MACE-MPA-0 (machine-learned potential) gives the neutral V(O) defect (site 5 of 5) in Sr₄Ti₄O₁₁ [Pmm2] (38-atom supercell, referenced to the pure elements) (remark: doubtful) an E_f of 5.9 eV. LDA gives SrAu₂SnSe₄ (010) [I222] (t_film = 11.8 Å) (remark: doubtful: it includes the strain energy of another functional's geometry) a surface energy per unit area of 0.4 J/m2. MACE-MPA-0+D3(BJ) (machine-learned potential) gives Sr₆TeSe₂I₆ [C2/m] a VRH shear modulus G of 9.23 GPa, a Hill Young's modulus E_H of 24.28 GPa, a highest Γ-point phonon frequency of the simulation cell of 158.2 1/cm, a formation energy referenced to the R-3m phases of Sr₂TeI₂ and Sr₂SeI₂ of 4.730 meV per atom and a Poisson's ratio from the Hill-averaged bulk and shear moduli of 0.316. rev-vdW-DF2 predicts that the Bi(Ca) defect in Ca₂Ta₂O₇ (calcium pyrotantalate) [Fd-3m] (substitution level 1/8) (remark: doubtful) has a net μ_spin per cell of 0.086 μB and a max. atomic spin moment m_s of 0.018 μB. r2SCAN+rVV10 predicts that Sc substituting for Co in delafossite PdCoO2 [R-3m] (1 in 7) has a ΔE_sub of -4.9 eV. LDA+U predicts that the (001) surface of Ni2PtF8 [C2/m] (8.3 Å film) (remark: not the ground state) has a valence band maximum below the vacuum level of 7.7 eV. r2SCAN gives the neutral Ge(Sn) defect (site 1 of 4) in Sn₂Ge₃ [Cm] (30-atom host supercell) an average outward displacement of the defect's nearest neighbors of -0.130 Å and a largest host-atom relaxation distance of 0.131 Å. PBEsol predicts that Mn₂Au₃Al [P4mm] has a volume per atom of 16 Å³/atom. r2SCAN predicts that the Ti(Ga) defect in chalcopyrite silver selenogallate (substitution level 1/8) has a net μ_spin per cell of 1 μB and a max. atomic spin moment m_s of 0.841 μB. HSE06 gives BaGa₃Al (100) [I4mm] (t_film = 13.6 Å) a calculated band-gap energy of 0.0 eV. LDA gives a (110) slab of TiRhAs (roughly 8 angstroms thick, using the ordered phase's crystallographic axes, outermost arsenic atoms replaced by bismuth) (remark: doubtful) a work function φ of 4.4 eV. r2SCAN gives RbAgO₂ [Pmmm] a bulk modulus B_0 of 51 GPa. PET-OMAD-S (machine-learned potential) gives YSc₄ [I4/mmm] a volume per atom of 25 Å³/atom. HSE06 gives monoclinic nickel tungsten oxide (010) (t_film = 16.9 Å) (remark: not the ground state) a surface energy per unit area of 0.9 J/m2. r2SCAN gives Nb substituting for Mn in MnSn2 [I4/mcm] (1 in 8) a lattice parameter a of 6.789 Å, a cell parameter along the c axis of 5.569 Å, an average bond length at the dopant site (10 nearest neighbors) of 2.890 Å and a ΔV_atom/V_atom of -0.164 %. r2SCAN+SOC predicts that RhCuSe₄ (100) [P2/m] (t_film = 19.2 Å) has a N(E) within ~0.2 eV of E_F of 0.441 states/eV per atom.